Computed values

Crystal; System; Method; min. Al-O distance (centre to ligand) [Å]; Longest Al(center)–O(ligand) distance [Å]; Smallest ∠(O–Al–O) [°]; Widest O–Al–O angle [°]
gaseous Al(acac)3⁺; doublet, cation of: tris(acetylacetonato)aluminium; ωB97X-D3(BJ); 1.837; 2.010; 84; 175